Calculated properties

Crystal	Symmetry	System	Theory	Result
NpSb	Fm-3m	(001) surface, 18.4 Å film	PBEsol	calculated band gap 0.0 eV
In2Ga3AlAs6	P2	Sn substituting for Ga (site 1 of 2), 1 in 6	PBEsol+D3	calculated gap between filled and empty levels 0.000 eV
CuBaBSe3	C2/m, no. 12	(100) slab, 5.1 Å thick film	HSE06	ionization energy 4.6 eV
HfBa2OS3	Immm, no. 71	-	r²SCAN	mean electron effective mass 0.61 m_e